First-principles data

aminated m-HfO2(001) (3.8 μ-NH2 and 3.8 μ-OH per nm²), reaction aniline → NHPh* + H* (by N-H scission), in-plane cell area 1.06 nm²; rev-vdW-DF2//r2SCAN+rVV10 (remark: r2SCAN+rVV10 missed its lab check on barriers; the slab has a lower form); activation barrier from the adsorbed state 0.80 eV; transition-state energy relative to the separated reactants -0.03 eV